DFT results

Task: estimate the ωB97M-V//r2SCAN+rVV10 result for WCl6 precursor or reactant on an unpassivated monoclinic HfO2(-111) surface (coverage 0.76 per nm², reacted: split into WCl5 (on Hf and O) and Cl (on Hf), 1 W-Cl bond opened) (remark: not checked against measurements; other products may be lower).
Answer: ΔE_ads, reactive, from the gas phase (exothermic < 0) -3.87 eV

Q: What does r2SCAN meta-GGA give for V on W's site in amorphous Ni55W45 (mean over sites) (remark: a learned potential made the glass)?
A: The atoms-in-molecules (AIM) charge on V is 0.94 e, the Bader volume of V is 10.3 Å³, the V magnetic moment is 0 μB and the distance from V to its nearest neighbor is 2.46 Å.

Q: What does PBEsol on HSE06 geometries give for Cl on C's site next to Si on C's site in 4H-SiC [P63mc] (4H polytype, charge +2, spin 1/2, on the hexagonal site of C and the quasi-cubic site of C, about Cs symmetry, nucleus: Si with 4 C at 1.88 to 1.89 Å and 1 Si at 2.64 Å, 2.64 Å from the atom with the most spin, mean of 2 alike)?
A: The integrated spin magnetization in the atom's Voronoi volume is 0.039 electrons.

Task: estimate the HSE06 hybrid DFT result for Co substituting for Y in rhombohedral yttrium oxyfluoride [R-3m, #166] (remark: this method missed its lab check on levels).
Answer: zero-phonon energy for electron capture at a centre of charge 0 4.16 eV, lattice reorganization energy λ (e⁻ capture, initial q = 0) 1.57 eV, average phonon energy ⟨ħω⟩ for electron trapping at a defect of charge 0 63 meV, lower limit on the Huang–Rhys factor for electron capture by a center of charge 0 25.0, classical electron capture barrier for charge state 0 1.07 eV and emission peak energy for radiative electron capture in charge state 0 2.59 eV